Calculations on C (carbon) (Fd$\bar{3}$m, cubic) with GW (G0W0 from PBE) yield a calculated bandgap of 5.56 eV. Measurements on C (Fd-3m) find a band gap of 5.45 eV (diamond, undoped).